AuAg4Al (No. 65); r²SCAN; density of states within about 0.2 eV of the Fermi level: 0.264 states/eV per atom
ZrRhCuSi2(100) surface (No. 119), 5.6 Å film; HISS; density of states within about 0.2 eV of the Fermi level: 0.615 states/eV per atom
V3Cr4 (R3m); HSE06; density of states within about 0.2 eV of the Fermi level: 0.512 states/eV per atom
Nb4RhPt3 (P4/mmm), (110) surface, 7.9 Å film; HSE06; density of states within about 0.2 eV of the Fermi level: 0.820 states/eV per atom